DFT results

At the PBEsol on HSE06 geometries level, Li on Zn's site next to interstitial F in InGaZnO4 [P2/m] (Ga and Zn ordered in rows, charge -1, spin 1/2, about C1 symmetry, nucleus: Li with 1 F at 1.80 Å and 3 O at 1.96 to 2.00 Å, part of the defect, 2.68 Å from the atom with the most spin) shows a ⁷Li isotropic hyperfine coupling constant of -0.65 MHz, a dipolar HFCC A_dip of ⁷Li (A∥ = A_iso + 2A_dip) of 0.98 MHz, a nuclear quadrupole coupling constant of lithium-7 of -0.18 MHz and a spin density integrated over the atom's Voronoi cell of -0.001 electrons.
At the PBEsol on HSE06 geometries level, Ge substituting for Al neighboring Li substituting for Al in wurtzite AlN (charge 0, spin 1/2, about Cs symmetry, nucleus: Li with 4 N at 1.94 to 2.33 Å, part of the defect, 2.33 Å from the atom with the most spin) shows a ⁷Li isotropic hyperfine coupling constant of -2.59 MHz, a dipolar HFCC A_dip of ⁷Li (A∥ = A_iso + 2A_dip) of 1.95 MHz, a nuclear quadrupole coupling constant of lithium-7 of -0.34 MHz and a spin density integrated over the atom's Voronoi cell of 0.024 electrons.
At the r2SCAN on HSE06 geometries level, a substitutional Zn impurity neighboring a Li interstitial in c-Si (charge 0, spin 1/2, about C1 symmetry, nucleus: Li with 1 Zn at 2.38 Å and 9 Si at 2.49 to 2.84 Å, part of the defect, 2.68 Å from the atom with the most spin) (remark: probably depends on the cell's size) shows a ⁷Li isotropic hyperfine coupling constant of -2.50 MHz, a dipolar HFCC A_dip of ⁷Li (A∥ = A_iso + 2A_dip) of -0.39 MHz, a nuclear quadrupole coupling constant of lithium-7 of 0.06 MHz and a spin density integrated over the atom's Voronoi cell of 0.010 electrons.
According to PBEsol on HSE06 geometries, Al on Ga's site next to Li on Ga's site in β-Ga2O3 [C2/m] (charge +1, spin 3/2, on the Ga site with 4 O at a mean 1.84 Å and the Ga site with 6 O at a mean 2.00 Å, about C1 symmetry, nucleus: Li with 4 O at 1.82 to 1.94 Å, part of the defect, 1.94 Å from the atom with the most spin) (remark: the ground state is unsure) has a ⁷Li isotropic hyperfine coupling constant of -2.50 MHz, a dipolar HFCC A_dip of ⁷Li (A∥ = A_iso + 2A_dip) of -0.50 MHz, a nuclear quadrupole coupling constant of lithium-7 of 0.15 MHz and a spin density integrated over the atom's Voronoi cell of -0.008 electrons.
At the DD-PBE0 on HSE06 geometries level, Li substituting for Ga neighboring a H interstitial in wurtzite GaN (charge +1, spin 1, about Cs symmetry, nucleus: Li with 4 N at 1.91 to 2.25 Å, 1 H at 2.01 Å and 3 Ga at 2.55 to 2.59 Å, part of the defect, 2.05 Å from the atom with the most spin) shows a ⁷Li isotropic hyperfine coupling constant of 4.35 MHz, a dipolar HFCC A_dip of ⁷Li (A∥ = A_iso + 2A_dip) of 2.06 MHz, a nuclear quadrupole coupling constant of lithium-7 of 0.24 MHz and a spin density integrated over the atom's Voronoi cell of 0.066 electrons.